Calculated properties

- AgLi2Na2Cl5 [No. 71]: DD-RSH-CAM with spin-orbit coupling computed bandgap 6.48 eV
- Pt6IrMg [No. 225]: r2SCAN, from the optical spectrum ωp,intra 6.88 eV
- 3R-RhCuO2: r2SCAN meta-GGA formation energy from the elements -0.80 eV atom⁻¹
- Ta3B2 [P4/mbm]: PBEsol, fully quasi-harmonic average linear CTE at room temperature from full quasi-harmonic PBEsol calculations 5.1 ppm/°C
- AlGaLi [No. 107]: r2SCAN meta-GGA integrated solar absorptance A_sol of an optically flat surface 29 %, localised surface plasmon Q factor (−ε1/ε2) for 300 nm light 2.14, spectral reflectance at 300 nm 84 %, luminous transmittance in daylight (10 nm film) 11 %
- YCsTe2 [No. 166]: HSE06 hybrid DFT computed bandgap 1.95 eV
- ReKO4 [No. 141]: r2SCAN meta-GGA formation energy from the elements -2.02 eV atom⁻¹; vs experiment: ReKO4 (I41/a): formation enthalpy = -1105 kJ/mol
- LaKSe3 [No. 59]: r2SCAN+rVV10 D_calc 4.63 g/cm3, energy above the lowest-energy combination of other phases 37 meV per atom, E_coh 4.31 eV atom⁻¹
- ScH [Fm-3m]: r2SCAN meta-GGA formation energy from the elements -0.36 eV atom⁻¹
- SnHfCdSrO6 [No. 146]: HSE06 hybrid DFT total magnetic moment per atom 0.00 μ_B/atom
- VO5As [No. 85]: r2SCAN+rVV10 formation energy from the elements -1.90 eV atom⁻¹
- TiNa2Se2S [No. 44]: r2SCAN+rVV10 volume per atom 22.3 Å³ per atom